Formula, System, Functional, Remark, out-of-plane electric field in the film (negative when opposite to the polarization) [MV/cm]
a shorted capacitor of wurtzite AlN (0001) between Pt(111) electrodes, "8 cation planes thick, fcc Pt strained to fit the film, abrupt single-domain model, with 1/3 H added for each outermost cation at its top interface, polarized away from the top interface", RPBE on r2SCAN+rVV10 geometries, not checked against measurements; an electrode reconstructed, 0.6